DFT results

At the r2SCAN+rVV10 + transition-state theory with a kT/h prefactor level, a regular Si-O bond near the interface of HfO2/nitrided SiO2 on Si(001) (1.4 Å into the amorphous SiO2 from interface 2, the first interface of SiO2 with HfO2, total charge 0, reaction: Si-O + H2 → Si-H + H-O) (remark: one path at one site in one model; an end point may not be fully relaxed; the path dips below its start; the reactants have a lower arrangement; not checked against measurements) shows a log10 of the zero-point-corrected forward rate per second (at 125 °C) of -14.5 and a log10 of the zero-point-corrected forward rate per second (at 400 °C) of -3.1.
According to r2SCAN, a Ga atom (bonded to 4 O and 1 H; to 5 O without the defect; 1.81 Å from the defect) at an O vacancy with one H 2.6 Å away (charge -1; as H on metal; the missing O was bonded to 4 Ga; the metals nearest to the vacant site are Ga at 1.5 Å, Ga at 1.8 Å, Ga at 2.3 Å, Ga at 2.3 Å and Ga at 3.3 Å) in amorphous-phase Ga2O3 (remark: such values missed their lab check; a learned potential made the glass; metals trap two of the electrons) has a quadrupole coupling C_Q of ⁷¹Ga of -12.9 MHz and a field-gradient asymmetry η of 0.64.
At the RPBE//r2SCAN+rVV10 level, the removal of one surface atom as SiBr4(g) on Si(111)-(2×2) with adatoms and rest atoms, originally bare, with an adsorbed HBr density of 7.8 nm⁻² (in-plane supercell area: 1.53 nm2) (remark: not checked against measurements; a rebuilt layer, which a real surface needn't reach; an upper bound) shows a removal energy (at the easiest site found, with any ligands taken from the surface) of -0.38 eV.
At the r2SCAN level, Ta in place of Ni at the Σ = 9 (221) symmetric tilt grain boundary (tilt axis [1-10]) in CsCl-type NiAl (substitutional at the most compressed Ni site, one solute per 0.74 nm²) (remark: not checked against measurements) shows a segregation energy from a substitutional site in bulk NiAl (negative if bound) of -0.51 eV.